Calculations on the etch step (*NH)2(*O)SiF + H2O(g) → (*NH)(*O)SiF(OH) + *NH2 (H2O breaking the Si-N back bond) on amorphous Si2N2O surface with 1.7 NH2/nm², 3.4 OH/nm² and 3.4 NH/nm² (at the Si initially coordinated to one F (1.59 Å), one O (1.64 Å) and two N (1.69, 1.71 Å), cleavage of its 1.71 Å bond, 1.18 nm² surface cell) with transition-state theory on HSE06-D3(BJ)//r2SCAN+rVV10 (remark: r2SCAN+rVV10 missed its lab check on barriers; its edge-sharing tetrahedra may be unusually reactive; one patch of a glass that a learned potential made; one site of one small amorphous model; the surface is metastable, as it has a lower form) yield a log₁₀[r(1 Torr, 25 °C)/s⁻¹] for reaction from the gas phase (r per free site) of -13.6, a log₁₀[r(1 Torr, 250 °C)/s⁻¹] for reaction from the gas phase (r per free site) of -7.0, a log₁₀[r(1 Torr, 600 °C)/s⁻¹] for reaction from the gas phase (r per free site) of -3.4, a log10 k (k in s⁻¹, reaction from the adsorbed state, 25 °C) of -10.6, a log10 k (k in s⁻¹, reaction from the adsorbed state, 250 °C) of -0.8 and a log10 k (k in s⁻¹, reaction from the adsorbed state, 600 °C) of 4.5.
Calculations on the gas-phase ion-pair formation e⁻ + GaMe2Cl → GaMeCl⁺ + CH3⁻ + e⁻ with PBE0-D3(BJ)//ωB97X-D3(BJ) (remark: not checked against measurements) yield a thermochemical threshold E_th(0 K) of 10.16 eV.
With r2SCAN+rVV10, we obtain for (10-10)-oriented wurtzite ZnO with 4.5 HCl/nm² adsorbed on a previously adsorbate-free surface (1.34 nm² slab cell) (remark: from a provisional projection) an average Zn-O back-bond ICOHP before surface modification (bonds that stay intact, surface Zn that receives 1 added Cl) of -2.41 eV and a final-state average ICOHP of the unbroken back bonds to O of surface Zn atoms having 1 added Cl neighbours of -1.88 eV.
Calculations on substitutional W in Nb (Im-3m) with r2SCAN meta-GGA yield a Bader charge on W of -1.02 e, an atomic magnetic moment of tungsten of 0.0 μ_B, a relaxation volume of -2.5 Å³ and a shortest W-Nb interatomic distance of 2.82 Å.